Simulation summary

Y in place of Hf paired with a vacancy of O at the 180° domain wall on (100) in polar orthorhombic (Pca21) Hf0.5Zr0.5O2, with the tetragonal pattern reversed and the polar layers in register, cations ordered in planes that alternate along c, charge +1, defect at (0, 0, 0) and (0.25, -0.25, 0.25) of the non-polar parent's cell, 3-fold O site, one defect per 51 Å² of wall by r2SCAN+rVV10 -> shortest bond of Y (at its best place at the wall) 2.14 Å, Bader charge of Y (at its best place at the wall) 2.23 e, shortest bond of Y (in its preferred domain) 2.11 Å, Bader charge of Y (in its preferred domain) 2.22 e